Q: What does HSE06@PBE give for ordered Hf0.5Zr0.5O2 [Cmmm, No. 65]?
A: The computed smallest direct gap is 5.610 eV.

Q: What does GGA-PBEsol give for ordered HgS0.5Se0.5 (11-20) [P3m1, No. 156] (8.5-Å-thick slab)?
A: The ionization potential is 5.53 eV.